Calculated properties

[rev-vdW-DF2//r²SCAN+rVV10] Si(100)-(2×1)-H with singly H-terminated dimer atoms, reaction Si-H* + MoO2Cl2 → Si-Cl* + MoHO2Cl (ligand's swap with surface hydrogen), A = 1.18 nm² per surface cell (remark: not checked against measurements): precursor-state adsorption energy before reaction (negative = bound) = -0.38 eV, reaction energy from separated reactants to separated products = 0.50 eV, energy change from separated reactants to products still adsorbed on the surface = 0.08 eV, product desorption energy = 0.41 eV
[rev-vdW-DF2//r²SCAN+rVV10] MoO3(010) (α phase, bare surface), ligand transfer O* + SOCl2 → O-SOCl* + Cl*, which hands Cl to a top Mo atom (originally bonded to 6 O), surface area of 1.29 nm² per cell (remark: not checked against measurements; the slab may be too thin): adsorption energy of the unreacted molecule (negative = exothermic) = -0.21 eV, reaction energy relative to the separated reactants = 1.30 eV
[ωB97M-V//r²SCAN+rVV10] Si0.5Ge0.5(100) (2×1) reconstruction with one F on each atom of the dimers, etch step (*Ge)2(*SiF)GeF + HF(g) → (*Ge)2GeF2 + *SiHF (HF breaking the Ge-Si dimer bond), surface area of 1.22 nm² per cell (remark: not checked against measurements; one random arrangement of the alloy): adsorption energy of the unreacted molecule (negative = exothermic) = -0.43 eV, reaction energy relative to the separated reactants = -0.93 eV
[r²SCAN+rVV10] non-crystalline Al2O3 with 7.2 F atoms per square nanometre, ligand transfer F* + BCl3 → Cl* + BFCl2, which hands Cl to a top Al atom (originally bonded to 2 O and 2 F), surface area of 1.11 nm² per cell (remark: not checked against measurements; one patch of a glass that a learned potential made; the surface is metastable, as it has a lower form): adsorption energy of the unreacted molecule (negative = exothermic) = -0.57 eV, reaction energy from the separated reactants to the separated products = -0.37 eV, reaction energy with products still adsorbed, relative to the separated reactants = -0.86 eV, E_des of the gaseous product = 0.49 eV
[rev-vdW-DF2//r²SCAN+rVV10] β-Si3N4(0001) surface with 6.0 NH2/nm² and 6.0 NH/nm², reaction N-H* + SiPh(OMe)3 → N-SiPh(OMe)2* + MeOH (first ligand exchange), A = 1.50 nm² per surface cell (remark: not checked against measurements): precursor-state adsorption energy before reaction (negative = bound) = -0.66 eV, reaction energy from separated reactants to separated products = -0.11 eV, energy of the separated products relative to the separated reactants, at the best site found = -0.16 eV, energy change from separated reactants to products still adsorbed on the surface = -0.52 eV, product desorption energy = 0.42 eV
[r²SCAN+rVV10] α-cristobalite SiO2(101) at a single-silanol coverage of 4.9 groups/nm², etch step (*O)Si(OH)3 + HCOOH(g) → *OH + Si(OCHO)(OH)3(g) (HCOOH breaking the last Si-O back bond; once the site has reacted with 2 H2O), simulation cell of 1.63 nm² (remark: not checked against measurements): adsorption energy of the pre-reaction complex (negative if exothermic) = -0.88 eV, reaction energy from separated reactants to separated products = 0.89 eV, ΔEr for the most favorable site identified (isolated reactants → isolated products) = 0.77 eV, relative energy of the adsorbed product state (separated reactants = 0) = -0.35 eV, desorption energy of the gas-phase product = 1.24 eV
[rev-vdW-DF2//r²SCAN+rVV10] clean Ge(001)-(2×1) surface, reaction GeH4(g) → GeH3* + H* (dissociative adsorption; GeH3 goes to the Sn atom and H to the Ge atom) at the two atoms of one dimer (bare Ge and bare Sn), A = 2.56 nm² per surface cell (remark: not checked against measurements): precursor-state adsorption energy before reaction (negative = bound) = -0.29 eV, reaction energy at the most stable site found, from separated reactants to product = -1.04 eV
[RPBE//r²SCAN+rVV10] clean (111) surface of bixbyite In2O3, ligand transfer O* + SF4 → O-SF3* + F*, which hands F to a top In atom (originally bonded to 5 O), surface area of 1.78 nm² per cell (remark: not checked against measurements): adsorption energy of the unreacted molecule (negative = exothermic) = 0.05 eV